Simulation summary

Si, (Sb(Si) + Au(Si)) complex, charge 0, spin 1, about C3v symmetry, nucleus: Si with 3 Si at 2.31 to 2.35 Å and 1 Au at 2.39 Å, 2.39 Å from the atom with the most spin, mean of 3 alike | PBEsol on HSE06 geometries (remark: the ground state is unsure) | net spin on the atom (in its Voronoi cell): 0.209 electrons
A-type La2O3, Zn(La), charge +1, spin 1, about Cs symmetry, nucleus: La with 7 O at 2.34 to 2.77 Å, 2.76 Å from the atom with the most spin | r²SCAN on HSE06 geometries (remark: a lower, rearranged state exists) | net spin on the atom (in its Voronoi cell): -0.011 electrons
In-Ga-Zn oxide (amorphous, 4:1:1 metal atomic ratio), In atom (bonded to 6 O at 2.10 to 2.37 Å), pristine, quenched model 6 | HSE06 on r²SCAN geometries (remark: such values missed their lab check, which had only other elements; a learned potential made the glass) | quadrupole coupling C_Q of ¹¹⁵In: 222 MHz
bare Mo(110), C atom (bonded to H, 2 C and Mg, and to Mo of the surface; one of 2 alike) of intact adsorbed MgCp2, coverage 0.89 per nm² | r²SCAN on r²SCAN+rVV10 geometries (remark: partly dissociated, with a bond stretched by over 18%) | Bader charge of C (ground state): -0.41 e | Bader charge of C (with the core hole, counting its charge): -1.24 e | adsorbate's gain of Bader electrons with the core hole (which overstates the charge transfer): 0.90
In-Ga-Zn oxide (amorphous, 2:3:1 metal atomic ratio), Ga atom (bonded to 4 O; to 5 O without the defect; 2.36 Å from the defect) at an O vacancy (charge 0; the missing O was bonded to 2 In and 2 Ga; nearest metals In at 1.9 Å, Ga at 1.9 Å, Ga at 2.4 Å, In at 2.4 Å and In at 3.6 Å) | LAK on r²SCAN geometries (remark: such values missed their lab check; a learned potential made the glass) | quadrupole coupling C_Q of ⁷¹Ga: 13.9 MHz
α-cristobalite SiO2(101) with 4.9 single silanols per nm², C atom (in C8H21HfO4; bonded to 2 H, O and C; C-O 1.45 Å, C-C 1.51 Å) of reacted Hf(OEt)4 (turned into C8H21HfO4 (with H from the slab, on O)), coverage 0.61 per nm² | HSE06 ΔSCF on r²SCAN+rVV10 geometries (remark: not checked against measurements; other products may be lower) | core-level C 1s binding-energy shift (relative to C bonded to 2 H, O and C in gaseous Hf(OEt)4): 0.31 eV
non-crystalline In-Ga oxide of metal composition In:Ga = 1:2, Ga atom (bonded to 4 O; 3.82 Å from the defect) at an O vacancy (charge 0; the missing O was bonded to 1 In and 2 Ga; nearest metals Ga at 1.5 Å, In at 1.5 Å, Ga at 2.5 Å, Ga at 3.3 Å and In at 3.4 Å) | HSE06 on r²SCAN geometries (remark: such values missed their lab check; a learned potential made the glass) | quadrupole coupling C_Q of ⁷¹Ga: 11.0 MHz
GaAs (F-43m), Au on Ga's site at the As core of the 30° Shockley partial, Burgers vector 1/6⟨112⟩, line along ⟨110⟩, glide plane (111), core structure: glide set, with its core atoms paired along the line, one defect per 16.0 Å of line | r2SCAN (remark: this method missed its lab check in Si) | binding energy to the dislocation (positive if they attract, charge 0): 1.24 eV